Simulation summary

Q: What does DFT (PBEsol) give for a neutral Hf vacancy (VHf) (site 1 of 3) in Hf<sub>3</sub>TiNbN<sub>5</sub> [R3m] (40-atom supercell, referenced to the pure elements) (remark: doubtful)?
A: The E<sub>form</sub> is 2.53 eV.

Task: estimate the DFT (PBEsol) result for a neutral S interstitial in defect chalcopyrite HgGa2S4 [I-4] (35-atom cell, from the pure elements).
Answer: E<sub>form</sub> 1.59 eV

Q: What does DFT (PBEsol) give for a neutral In vacancy (VIn) in Ni<sub>5</sub>InTe [P4/mmm] (28-atom supercell, referenced to the pure elements)?
A: The E<sub>form</sub> is 2.64 eV.

Q: What does r²SCAN+SOC give for a neutral Hf vacancy (VHf) in Hf<sub>2</sub>RuZn [P4/mmm] (32-atom supercell, referenced to the pure elements)?
A: The E<sub>form</sub> is 2.68 eV.

Task: estimate the r2SCAN meta-GGA result for a neutral native In interstitial (In<sub>i</sub>) in SrMg<sub>6</sub>In<sub>6</sub> [C2/m] (26-atom supercell, referenced to the pure elements) (remark: doubtful).
Answer: E<sub>form</sub> 0.80 eV

Q: What does HSE06 hybrid DFT give for a neutral S vacancy (VS) in PdGeS [Pca2<sub>1</sub>] (24-atom supercell, referenced to the pure elements) (remark: doubtful: it includes the strain energy of another functional's geometry)?
A: The E<sub>form</sub> is 2.02 eV.

Task: estimate the SevenNet-0 (machine-learned potential) result for a neutral Hf vacancy (VHf) (site 3 of 3) in Hf<sub>3</sub>Ti<sub>2</sub>C<sub>2</sub>N<sub>3</sub> [Imm2] (50-atom supercell, referenced to the pure elements).
Answer: E<sub>form</sub> 4.57 eV

Task: estimate the r2SCAN meta-GGA result for a neutral Sc vacancy (13-fold site) in Sc9Al3N2 [P-3m1] (28-atom cell, from the pure elements).
Answer: E<sub>form</sub> 2.08 eV

Q: What does rMS-RPBEl give for a neutral Ca vacancy (VCa) in Ca<sub>3</sub>Ni<sub>4</sub>Si<sub>4</sub> [I-43m] (33-atom supercell, referenced to the pure elements) (remark: doubtful: it includes the strain energy of another functional's geometry)?
A: The E<sub>form</sub> is 1.97 eV.

Q: What does PET-OMat-S (machine-learned potential) give for a neutral Tl-on-Al antisite in NaTl2AlF6 [Fm-3m] (40-atom cell, from the pure elements)?
A: The E<sub>form</sub> is 7.67 eV.

Q: What does HSE06+D3(BJ) give for a neutral W vacancy (VW) in TaWO<sub>4</sub> [Cm] (36-atom supercell, referenced to the pure elements) (remark: doubtful: it includes the strain energy of another functional's geometry)?
A: The E<sub>form</sub> is 3.98 eV.

Q: What does r²SCAN+SOC give for neutral antisite vanadium on the Hf sublattice (site 2 of 3) in Hf<sub>3</sub>VC<sub>2</sub>As<sub>2</sub> [P3m1] (32-atom supercell, referenced to the pure elements) (remark: doubtful: it includes the strain energy of another functional's geometry)?
A: The E<sub>form</sub> is 1.35 eV.

Q: What does HSE06 hybrid DFT give for a neutral Y vacancy (next to 4 Se and 2 Te) in YAgSeTe [Cmm2] (32-atom cell, from the pure elements) (remark: doubtful: it includes the strain energy of another functional's geometry)?
A: The E<sub>form</sub> is 7.71 eV.

Q: What does optB86b-vdW give for a neutral Mo vacancy (VMo) in Nb<sub>3</sub>Mo [Fm-3m] (in the molybdenum-rich limit, using a cell of 32 atoms) (remark: doubtful: it includes the strain energy of another functional's geometry)?
A: The E<sub>form</sub> is 3.54 eV.

Task: estimate the r2SCAN meta-GGA result for a neutral Ge vacancy (VGe) in manganese metagermanate [Cmcm] (30-atom supercell, referenced to the pure elements) (remark: not the ground state; doubtful: two programs disagree under PBEsol).
Answer: E<sub>form</sub> 3.02 eV

Task: estimate the SG4 result for a neutral H interstitial defect (H<sub>i</sub>) in La<sub>2</sub>ZnGa<sub>2</sub> [C2/m] (30-atom supercell, referenced to the pure elements) (remark: doubtful: it includes the strain energy of another functional's geometry).
Answer: E<sub>form</sub> -0.91 eV

Task: estimate the HSE06 hybrid DFT result for a neutral S-on-Sn antisite (next to 3 S) in Sn2SSe [R3m] (28-atom cell, from the pure elements) (remark: doubtful: it includes the strain energy of another functional's geometry).
Answer: E<sub>form</sub> 1.21 eV

Task: estimate the r²SCAN+SOC result for a neutral Sn vacancy (VSn) in Sr<sub>2</sub>SbSnAs [P-1] (30-atom supercell, referenced to the pure elements) (remark: doubtful: it includes the strain energy of another functional's geometry).
Answer: E<sub>form</sub> 1.33 eV

Q: What does DFT (PBEsol) give for neutral antisite Ti on the Pd sublattice (TiPd) (site 3 of 5) in TiPd<sub>14</sub>Sn [P4/mmm] (32-atom supercell, referenced to the pure elements)?
A: The E<sub>form</sub> is -2.46 eV.

Task: estimate the BEEF-vdW result for a neutral Au vacancy (VAu) (site 1 of 3) in Au<sub>3</sub>Cu<sub>5</sub>Sn<sub>8</sub> [P3m1] (48-atom supercell, referenced to the pure elements) (remark: doubtful: it includes the strain energy of another functional's geometry).
Answer: E<sub>form</sub> 0.41 eV

Q: What does DFT (PBEsol) give for a neutral Hf vacancy (VHf) in HfAlC<sub>2</sub> [P4/mmm] (32-atom supercell, referenced to the pure elements)?
A: The E<sub>form</sub> is 8.47 eV.

Task: estimate the SevenNet-l3i5 (machine-learned potential) result for a neutral Hf vacancy (VHf) in Sc<sub>2</sub>Hf<sub>2</sub>N<sub>3</sub> [P-1] (28-atom supercell, referenced to the pure elements).
Answer: E<sub>form</sub> 2.80 eV

Task: estimate the r2SCAN meta-GGA result for a neutral Si vacancy (site 4 of 5) in Ge7Si5 [Pm] (24-atom cell, Ge-rich).
Answer: E<sub>form</sub> 2.66 eV

Q: What does vdW-DF-cx give for a neutral Te vacancy (site 1 of 2) in Mg3Cd3S4Te2 [Pm] (48-atom cell, from the pure elements) (remark: doubtful: it includes the strain energy of another functional's geometry)?
A: The E<sub>form</sub> is 1.96 eV.